Formula & Symmetry & Method & Result & measured \\
\hline
BaCo(PO$_4$)F & P2$_1$2$_1$2$_1$ & r²SCAN+U+rVV10 & theoretical minimum vertical gap between the valence and conduction bands 3.65 eV & - \\
Cs$_2$HgGeTe$_4$ & I$\bar{4}$2m & DFT-HSE06 & theoretical minimum vertical gap between the valence and conduction bands 1.61 eV & - \\
BaMnPF & P4/nmm & DFT-HSE06 & theoretical minimum vertical gap between the valence and conduction bands 1.91 eV & - \\
NaCrP$_2$S$_6$ & P2$_1$/c & DFT-HSE06 & theoretical minimum vertical gap between the valence and conduction bands 2.86 eV & - \\
ruarsite (RuAsS) & P2$_1$/c & DFT-HSE06 & theoretical minimum vertical gap between the valence and conduction bands 1.94 eV & - \\
Rb2HgSnTe4 & I-42m & DFT-HSE06 & theoretical minimum vertical gap between the valence and conduction bands 1.78 eV; density 5.49 g/cm^3; decomposition energy (negative if stable) -6 meV/atom & - \\
orthorhombic Ba2SiO4 & Pnma & r²SCAN0 & theoretical minimum vertical gap between the valence and conduction bands 7.55 eV; density 5.51 g/cm^3; decomposition energy (negative if stable) -78 meV/atom & density 5.48 g/cm³ (Eu2+-activated phosphor) \\
CdAlSbTe & Pmm2 & DFT-HSE06 & theoretical minimum vertical gap between the valence and conduction bands 1.00 eV; theoretical E$_g$ (with SOC) 0.84 eV & - \\